When the band of the Mo-O stretch of OH bonded to Mo (mixed with the motion of the slab's own bonds; one mode per cell) at the reacting site after the step O-MoCl3(OH)* + H2O → O-MoCl2(OH)2* + HCl (earlier: MoCl5 binds at O-H and loses Cl as HCl, then H2O replaces the grafted group's Cl with OH, releasing HCl) on (101)-oriented alpha-cristobalite SiO2 with 4.9 Q3 Si-OH surface sites per nm² (cell area 1.6 nm²) is calculated with rev-vdW-DF2 (remark: the product may have lower forms), the bond length averaged over the stretching bonds is 1.890 Å.
We ran GGA-PBEsol on the band of the Ru-C stretch of CH bonded to two C and Ru (2 modes per cell) at the reacting site after the step N-H* + RuCp2 → N-Ru(C5H5)* + CpH on β-Si3N4(0001) surface terminated with 6.0 NH2 and 6.0 NH per nm² (cell area 1.5 nm²) (remark: the product may have lower forms) and found that its bond length averaged over the stretching bonds is 2.105 Å.
When the band of the antisymmetric C-H stretch of CH3 bonded to N (the 2nd highest in wavenumber of 3 such; 2 modes per cell) at the reacting site after the step Hf(NMe2)4 → Hf(NMe2)3* + NMe2* on Ru(0001) surface with a (2×2) overlayer of O in hcp hollows at 0.25 ML coverage (cell area 1.0 nm²) is calculated with rev-vdW-DF2 (remark: the product may have lower forms), the bond length averaged over the stretching bonds is 1.109 Å.
We ran r2SCAN+rVV10 on the band of the W-F stretch of F bonded to W (one mode per cell) at the reacting site after the step WF4* → WF3* + F* (earlier: WF6 dissociates at its bond to F, then the fragment gives F to the face) on bare Mo(110) (1.1 nm² cell) (remark: the product may have lower forms) and found that its bond length averaged over the stretching bonds is 1.897 Å and its Cartesian IFC between the bonded atoms in the bond direction is 23.0 eV/Å².
When the band of the Ga-O stretch of OH bonded to Ga (mixed with the bend of OH bonded to two Zn; the lower in wavenumber of 2 such; one mode per cell) at the reacting site before the step O-HfCl3* + H2O → O-HfCl2(OH)* + HCl (earlier: HfCl4 binds at O-H and loses Cl as HCl) on amorphous InGaZnO4 with 6.9 OH/nm² (cell area 1.2 nm²) is calculated with r2SCAN+rVV10 (remark: one small patch, and a learned potential made the glass; other bonds also changed, which the equation doesn't show), the bond length averaged over the stretching bonds is 1.815 Å, the Cartesian IFC between the bonded atoms in the bond direction is 17.2 eV/Å² and the contribution of the assigned motion to the band is 66 %.
We ran rev-vdW-DF2 on the band of the Si-H stretch of SiH bonded to three Si (4 modes per cell) at the reacting site after the step Si-H* + MoOCl4 → Si-MoOCl3* + HCl on H-passivated Si(100)-2×1 surface made up of H–Si–Si–H dimers (cell area 1.2 nm²) (remark: the product may have lower forms) and found that its bond length averaged over the stretching bonds is 1.501 Å.
When the band of the C-C stretch of CH3 bonded to C (2 modes per cell) at the reacting site after the step ZnEt* → Zn* + Et* (earlier: ZnEt2 dissociates at its bond to Et) on bare Ir(111) (1.0 nm² cell) is calculated with GGA-PBEsol (remark: the product may have lower forms), the bond length averaged over the stretching bonds is 1.509 Å.